First-principles data

With PW91, we obtain for a 2D slab of WTe$_{2}$ (uniaxial ΔL/L$_{0}$ = -0.8% along the in-plane direction orthogonal to a shortest lattice vector) an E$_{vac}$ − E$_{VBM}$ of 4.76 eV. Calculations on Cu$_{2}$SSe (space group P-6m2) (pressure: 12 GPa) with PBEsol yield a density of states within about 0.4 eV of the Fermi energy of 0.298 states/eV per atom. With r2SCAN, we obtain for NbLi$_{2}$AsO$_{6}$ (space group R3) a CBM effective mass of 1.10 m₀. Calculations on Zn$_{4}$S$_{2}$SeTe (space group Pmm2) (biaxially strained by -1% in the (010) plane) with PBEsol yield a frequency of the lowest Γ-point optical mode (negative values denote imaginary frequencies) of 43.96 1/cm. With PBE, we obtain for Ti$_{3}$ZrSi$_{4}$ (space group Pm) a ΔE$_{f}$ of -0.79 eV/atom. With PBEsol, we obtain for Ti2VWMn4 (space group R-3m) a density of states within about 0.2 eV of the Fermi energy of 0.605 states/eV per atom, a spin polarisation near the Fermi level of -17.36 % and a maximum site-projected spin moment of 0.184 μ_B. With PBEsol, we obtain for a 2D slab of WTaTe$_{4}$ (isotropic in-plane strain of -1.5%) a density of states within about 0.2 eV of the Fermi energy of 0.686 states/eV per atom, a strain energy of 5.915 meV/atom and a mean normal membrane stress (tension positive) of -1.578 N/m. Calculations on Ta$_{2}$VC$_{3}$ (space group P-3m1) with MACE-MPA-0 (machine-learned potential) (remark: without LO-TO splitting) yield a highest Γ-point phonon frequency of 634 1/cm.